According to DFT-r2SCAN, Ge at the Σ13 (510)[001] symmetric tilt grain boundary in bcc Mo (substituting for Mo 1.3 Å from the boundary plane, one solute atom per 0.76 nm²) (remark: this method missed its lab check) has a solute binding energy relative to a substitutional site in bulk Mo, negative if bound of -1.00 eV.